Computed values

monoclinic Nb<sub>4</sub>AsP<sub>3</sub> (No. 5), uniaxial strain ε = +1.2% along [010] | DFT (PBE) | length of lattice vector a: 4.764 Å | cell parameter along the b axis: 11.64 Å | lattice parameter c: 4.764 Å | density ρ: 6.780 g/cm³ | mean nearest-neighbor separation: 2.554 Å | shortest P nearest-neighbour distance: 2.540 Å
cubic KNaGeF<sub>6</sub> (No. 216) | PET-MAD-S 1.6 (machine-learned potential) | bulk modulus B: 39 GPa
tetragonal Al<sub>3</sub>Cu (No. 123) | EAM (force field) | volume: 15.6 A^3/atom
MoTaS<sub>4</sub>, two-dimensional (2D) nanosheet | DFT (PBE) | length of lattice vector a: 3.276 Å | cell parameter along the b axis: 5.685 Å | mean nearest-neighbor separation: 2.437 Å | vertical height h between the lowest and highest atoms: 3.122 Å | shortest Mo nearest-neighbour distance: 2.433 Å | maximum distance from Mo to its first-shell neighbors: 2.434 Å
cubic PtAg<sub>3</sub> (No. 221), lattice fixed to that of Ag<sub>3</sub>In | PET-OMat-S (machine-learned potential) | bulk modulus B: 59 GPa
CoPd2Au2Cu (Pm) | PET-OMat-S (machine-learned potential) (remark: without LO-TO splitting) | maximum zone-center phonon frequency (no LO-TO splitting): 225 1/cm
orthorhombic CoFe<sub>5</sub>B<sub>6</sub> (No. 38) | PET-OMat-S (machine-learned potential) | volume: 7.9 A^3/atom
tetragonal SnMgGe<sub>2</sub>O<sub>4</sub> (No. 107), at a pressure of 1.5 GPa | DFT-LDA | volume: 14.4 A^3/atom
monoclinic Cu<sub>2</sub>PtCo (No. 10) | EAM (force field) | G<sub>H</sub>: 54.23 GPa | VRH-averaged elastic modulus E: 147.2 GPa | ν (Hill average): 0.357 | speed of sound (longitudinal, polycrystalline): 4.276 km/s | polycrystalline transverse sound velocity: 2.016 km/s | Debye temperature from elastic constants: 296.2 K
cubic In<sub>3</sub>HfN<sub>4</sub> (No. 221) | MACE-MPA-0 (machine-learned potential) | G<sub>H</sub>: 69.82 GPa | VRH-averaged elastic modulus E: 182.9 GPa | C<sub>11</sub>: 235.9 GPa | C<sub>12</sub>: 122.5 GPa | C<sub>44</sub>: 80.22 GPa
MoWS<sub>2</sub>Se<sub>2</sub>, two-dimensional (2D) nanosheet, biaxial in-plane strain ε = +0.8% | DFT (PBE) | mean nearest-neighbor separation: 2.459 Å | vertical height h between the lowest and highest atoms: 3.434 Å | shortest Se nearest-neighbour distance: 2.543 Å | maximum distance from Se to its first-shell neighbors: 2.567 Å
tetragonal Ga<sub>3</sub>AsSb<sub>2</sub> (No. 119), (001) biaxial strain, ε = +4.5% | DFT-LDA | relative change in the (001) interplanar spacing: -4.536 %
tetragonal NbFePb<sub>2</sub>O<sub>6</sub> (No. 123) | HSEsol | magnetic moment: 0.50 Bohr magnetons per atom
rhombohedral AuLaO<sub>2</sub> (No. 166), at a pressure of 10 GPa | r2SCAN meta-GGA | calculated E<sub>g</sub>^dir: 2.811 eV
rhombohedral PbCaS<sub>2</sub> (No. 166) | DFT (PBEsol) | heat of formation: -1.37 eV atom⁻¹
tetragonal ZrFe<sub>2</sub>Si<sub>2</sub> (No. 139), (001) biaxial strain, ε = +2.4% | DFT (PBE) | calculated bandgap energy: 0.00 eV